At the HSE06 (relaxed in HSE06) level, N on O's site in amorphous In-Ga-Zn oxide (In:Ga:Zn = 1:2:1) (at an O site originally bonded to Zn at 1.93 Å, Zn at 1.94 Å, Zn at 2.01 Å, Ga at 2.02 Å) (remark: a learned potential made the glass; not checked against measurements, and a related check on crystals missed; one site in one model) shows an effective Hubbard correlation energy U of the defect of 0.15 eV.
According to DD-PBE0, N on O's site in amorphous In-Zn oxide (In:Zn = 1:3) (at an O site originally bonded to Zn at 1.99 Å, Zn at 2.02 Å, In at 2.13 Å, In at 2.30 Å) (remark: a learned potential made the glass; not checked against measurements, and a related check on crystals missed; a single hole may be bound too weakly; one site in one model) has an effective Hubbard correlation energy U of the defect of -0.03 eV.
At the HISS level, the self-trapped-hole peroxide state (q = +2) in amorphous InGaZnO₄ (localized within a few Å of an O site at the valence band maximum, originally coordinated by two Zn (1.87, 1.90 Å) and one In (2.06 Å)) (remark: a learned potential made the glass; not checked against measurements, and a related check on crystals missed; a single hole may be bound too weakly; one site in one model; a lower form of another sort isn't counted) shows an effective Hubbard correlation energy U of the defect of -0.52 eV.
At the HSE06 (relaxed in HSE06) level, O₂ as a molecular interstitial in an amorphous Ga₂O₃ matrix (average over sites adjacent to voids) (remark: a learned potential made the glass; not checked against measurements, and a related check on crystals missed) shows an effective Hubbard correlation energy U of the defect of -0.25 eV.
At the DFT (r2SCAN) level, N on O's site in amorphous In-Ga-Zn oxide (In:Ga:Zn = 3:1:1) (at an O site originally bonded to Zn at 1.92 Å, In at 2.06 Å, In at 2.08 Å) (remark: a learned potential made the glass; not checked against measurements, and a related check on crystals missed; a single hole may be bound too weakly; one site in one model) shows an effective Hubbard correlation energy U of the defect of 0.33 eV.
According to hybrid DFT (HSE06), a near-interface Ge dangling bond with three Ge back-bonds at HfO₂/Ge(001) (depth 0.4 Å in the Ge, upper (001) face against HfO₂, interface 1) (remark: one site in one model; a nearby site is lower; a lower state of another sort isn't counted; this method failed its lab check on Si and SiC) has an effective U for charge state 0 of 0.34 eV.
At the hybrid DFT (HSE06) level, a substitutional nitrogen impurity (N_O) in an amorphous oxide of In and Zn in the atomic ratio 2:1 (on the site of a host O formerly bound to In (2.05 Å), In (2.10 Å), In (2.20 Å) and In (2.34 Å)) (remark: a learned potential made the glass; not checked against measurements, and a related check on crystals missed; a single hole may be bound too weakly; one site in one model) shows an effective Hubbard correlation energy U of the defect of -0.37 eV.
At the HISS level, a single N-for-O substitution in an amorphous oxide with cation composition In:Ga:Zn = 1:3:2 (original local environment of the O site: 1 Ga at 1.79 Å, 2 Zn at 1.94 and 2.10 Å, 1 In at 2.41 Å) (remark: a learned potential made the glass; not checked against measurements, and a related check on crystals missed; a single hole may be bound too weakly; one site in one model; includes a lasting rearrangement of the glass) shows an effective Hubbard correlation energy U of the defect of -0.02 eV.